Computed values

Compound & Case & Theory & Remark & Result \\
\hline
reaction Mo(acac)* → Mo* + acac* on Mo(321) & acac: acetylacetonate & harmonic transition-state theory on r2SCAN+rVV10//rev-vdW-DF2 & the same calculation in rev-vdW-DF2 missed its lab check on barriers & 200 °C forward rate constant, log10(k/s⁻¹) 6.6; 300 °C forward rate constant, log10(k/s⁻¹) 7.8; 400 °C forward rate constant, log10(k/s⁻¹) 8.7; 300 °C reverse rate constant per site at unit coverages, log10(k/s⁻¹) 8.3 \\
the reaction CH2NH* → CH2N* + H* on Ru(0001) & - & harmonic transition-state theory on optB88-vdW//rev-vdW-DF2 & the same calculation in rev-vdW-DF2 missed its lab check on barriers & 200 °C forward rate constant, log10(k/s⁻¹) 6.2; 300 °C forward rate constant, log10(k/s⁻¹) 7.4; 400 °C forward rate constant, log10(k/s⁻¹) 8.3; 300 °C reverse rate constant per site at unit coverages, log10(k/s⁻¹) 1.1; log10 of the probability of reaction per surface impingement from the gas at 300 °C 0.0 \\
the reaction H2O2* → OOH* + H* on Ir(111) & - & harmonic transition-state theory on r2SCAN+rVV10//rev-vdW-DF2 & the same calculation in rev-vdW-DF2 missed its lab check on barriers; further bonds break past the saddle & 200 °C forward rate constant, log10(k/s⁻¹) 7.6; 300 °C forward rate constant, log10(k/s⁻¹) 8.4; 400 °C forward rate constant, log10(k/s⁻¹) 9.0; 300 °C reverse rate constant per site at unit coverages, log10(k/s⁻¹) 6.8; log10 of the probability of reaction per surface impingement from the gas at 300 °C -0.4 \\
the reaction RhH(CO)3* → RhH(CO)2* + CO* on Rh(111) & - & harmonic transition-state theory on optB88-vdW//rev-vdW-DF2 & the same calculation in rev-vdW-DF2 missed its lab check on barriers & 200 °C forward rate constant, log10(k/s⁻¹) 10.9; 300 °C forward rate constant, log10(k/s⁻¹) 11.3; 400 °C forward rate constant, log10(k/s⁻¹) 11.5; 300 °C reverse rate constant per site at unit coverages, log10(k/s⁻¹) 8.6 \\